Computed values

Q: What does r²SCAN give for monoclinic C$_2$NV$_8$ (C2/m)?
A: The ρλ along the worst axis is 17.5 ×10⁻¹⁶ Ω m².

Task: estimate the r²SCAN result for tetragonal Ir$_5$Mo$_4$Zn (P4/mmm).
Answer: ρλ along the worst axis 15.0 ×10⁻¹⁶ Ω m²

Q: What does r²SCAN give for SrRh2 (P63/mmc)?
A: The ρλ along the worst axis is 18.5 ×10⁻¹⁶ Ω m².

Task: estimate the r²SCAN result for BaIrSi2 (C2221).
Answer: ρλ along the worst axis 79.6 ×10⁻¹⁶ Ω m²

Task: estimate the r²SCAN result for orthorhombic FeMn$_3$ (Immm).
Answer: ρλ along the worst axis 20.4 ×10⁻¹⁶ Ω m²

Task: estimate the r²SCAN result for Ho2RhSi3 (P63/mmc).
Answer: ρλ along the worst axis 34.8 ×10⁻¹⁶ Ω m²

Q: What does r2SCAN+rVV10 give for tetragonal Ta$_2$Te (P4/nmm)?
A: The ρλ along the worst axis is 37.5 ×10⁻¹⁶ Ω m².

Task: estimate the r²SCAN result for tetragonal PdPt$_4$Ti$_5$ (P4/mmm).
Answer: ρλ along the worst axis 10.8 ×10⁻¹⁶ Ω m²